Computed values

CdTe [F-43m, #216], CTB on (111), a rotation twin, under 2% compressive biaxial strain in the plane; LDA on r2SCAN geometries (remark: not checked against measurements); fault energy per unit area: 5.1 mJ/m²
BN [P6<sub>3</sub>mc, #186], (10-10) inversion domain boundary with the IDB* structure; r2SCAN (remark: not checked against measurements); fault energy per unit area: 814 mJ/m²
Ru [P63/mmc], I2 stacking fault on (0001), under 3% tensile strain along the plane's normal, counting the work against that constant stress; LDA on r2SCAN geometries (remark: not checked against measurements); fault energy per unit area: 531 mJ/m²
SiC [P6<sub>3</sub>mc, #186], single-layer Shockley stacking fault, (3,1) in Zhdanov's notation, in the (0001) plane, 4H polytype, Zhdanov numbers counted towards the Si face, with 2×10²⁰ free electrons per cm³; r2SCAN (remark: not checked against measurements); fault energy per unit area: -2.6 mJ/m²
Pt [Fm-3m], intrinsic stacking fault on (111), under 3% compressive strain along the plane's normal, counting the work against that constant stress; LDA on r2SCAN geometries (remark: not checked against measurements); fault energy per unit area: 419 mJ/m²
Pb [Fm-3m], twin lamella three spacings thick on (111), both faces together; RPBE on r2SCAN geometries (remark: not checked against measurements); fault energy per unit area: 42.1 mJ/m²
InP [F-43m, #216], intrinsic-type stacking fault on the (111) plane, with 2×10²⁰ free electrons per cm³; HSE06 on r2SCAN geometries (remark: not checked against measurements); fault energy per unit area: 19.4 mJ/m²
GaP [F-43m, #216], CTB on (111), a rotation twin, under 2% compressive biaxial strain in the plane; r2SCAN (remark: not checked against measurements); fault energy per unit area: 12.4 mJ/m²
BP [F-43m], shifted antiphase boundary on (110); HSE06 on r2SCAN geometries (remark: not checked against measurements); fault energy per unit area: 1828 mJ/m²
Cu [Fm-3m, #225], intrinsic-type stacking fault on the (111) plane, under 3% tensile strain along the plane's normal, counting the work against that constant stress; PBEsol on r2SCAN geometries (remark: not checked against measurements); fault energy per unit area: 37.6 mJ/m²
AlSb [F-43m], twin lamella three spacings thick on (111), both faces together; r2SCAN (remark: not checked against measurements); fault energy per unit area: 26.5 mJ/m²; unrelaxed fault energy: 27.5 mJ/m²
deformation-type intrinsic stacking fault (I2) on (0001) in a random hcp Ru<sub>0.75</sub>Re<sub>0.25</sub> alloy, without segregation; PBEsol on r2SCAN geometries (remark: the same calculation in r2SCAN missed its lab check); fault energy: 630 mJ/m²
InN [P63mc], I1 stacking fault on (0001), under 3% compressive strain along the plane's normal, counting the work against that constant stress; HSE06 on r2SCAN geometries (remark: not checked against measurements); fault energy per unit area: 69.9 mJ/m²
the intrinsic stacking fault on (111) in a random fcc Ag0.75Pd0.25 alloy, without segregation; RPBE on r2SCAN geometries (remark: the same calculation in r2SCAN missed its lab check); fault energy: 22.5 mJ/m²
InAs [F-43m, #216], intrinsic-type stacking fault on the (111) plane, with 10×10²⁰ free holes per cm³; r2SCAN (remark: not checked against measurements); fault energy per unit area: 28.8 mJ/m²
Re [P6<sub>3</sub>/mmc, #194], (0001) I3 (T2) stacking fault; RPBE on r2SCAN geometries (remark: not checked against measurements); fault energy per unit area: 47.6 mJ/m²
PbSe [Fm-3m, #225], cation-centered coherent twin boundary (CTB) on (111); r2SCAN (remark: not checked against measurements); fault energy per unit area: 204 mJ/m²
ZnSe [F-43m, #216], CTB on (111), a rotation twin, under 2% compressive biaxial strain in the plane; r2SCAN (remark: not checked against measurements); fault energy per unit area: 6.3 mJ/m²
GaSb [F-43m, #216], four-layer hexagonal inclusion on (111), both faces together; r2SCAN (remark: not checked against measurements); fault energy per unit area: 99.0 mJ/m²; unrelaxed fault energy: 101 mJ/m²
BeO [P6<sub>3</sub>mc, #186], four-layer ABC-stacked (cubic) inclusion on (0001), both faces together; LDA on r2SCAN geometries (remark: not checked against measurements); fault energy per unit area: 135 mJ/m²
AlN [P6<sub>3</sub>mc, #186], (10-10) inversion domain boundary with the IDB* structure; r2SCAN (remark: not checked against measurements); fault energy per unit area: 245 mJ/m²
Ti [P6<sub>3</sub>/mmc, #194], (0001) I2 intrinsic stacking fault, under 3% tensile strain along the plane's normal, counting the work against that constant stress; r2SCAN (remark: not checked against measurements); fault energy per unit area: 295 mJ/m²
ZnO [P6<sub>3</sub>mc, #186], prismatic stacking fault (PSF) on the (11-20) plane, with a shift of 1/2[1-101]; PBEsol on r2SCAN geometries (remark: not checked against measurements); fault energy per unit area: 487 mJ/m²
Ag [Fm-3m], coherent twin boundary on (111), under 3% tensile strain along the plane's normal, counting the work against that constant stress; LDA on r2SCAN geometries (remark: not checked against measurements); fault energy per unit area: 10.9 mJ/m²
GaN [F-43m, #216], extrinsic-type stacking fault on the (111) plane; r2SCAN (remark: not checked against measurements); fault energy per unit area: -54.4 mJ/m²; unrelaxed fault energy: -54.0 mJ/m²
ZnS [F-43m, #216], intrinsic-type stacking fault on the (111) plane, under 3% compressive strain along the plane's normal, counting the work against that constant stress; PBEsol on r2SCAN geometries (remark: not checked against measurements); fault energy per unit area: 22.2 mJ/m²
NbSi<sub>2</sub> [P6<sub>2</sub>22, #180], (0001) stacking fault, with a shift of 1/6[2-1-10]; LDA on r2SCAN geometries (remark: the same calculation in r2SCAN missed its lab check); fault energy per unit area: 417 mJ/m²
Al3Sc [Pm-3m], coherent twin boundary on (111), under 2% compressive biaxial strain in the plane; r2SCAN (remark: not checked against measurements); fault energy per unit area: 107 mJ/m²
RuAl [Pm-3m, #221], anti-phase boundary on the (110) plane, with a shift of 1/2[1-11], after sliding sideways from the ideal structure, under 2% compressive biaxial strain in the plane; RPBE on r2SCAN geometries (remark: the same calculation in r2SCAN missed its lab check); fault energy per unit area: 511 mJ/m²
intrinsic stacking fault on the (111) plane of an fcc Al<sub>0.833</sub>Zn<sub>0.167</sub> random solid solution, without segregation; r2SCAN (remark: this method missed its lab check); fault energy: 186 mJ/m²
InSb [F-43m, #216], CTB on (111), a rotation twin; r2SCAN (remark: not checked against measurements); fault energy per unit area: 16.7 mJ/m²; unrelaxed fault energy: 17.1 mJ/m²
Hf [P6<sub>3</sub>/mmc, #194], CTB on (10-12); PBEsol on r2SCAN geometries (remark: not checked against measurements); fault energy per unit area: 408 mJ/m²